Calculated properties

Within r2SCAN, LuHfN2 (space group R-3m) is found to have a bulk modulus of 236 GPa.

Within r2SCAN+U, Mn2GaSbO6 (space group R3) is found to have a bulk modulus of 168 GPa.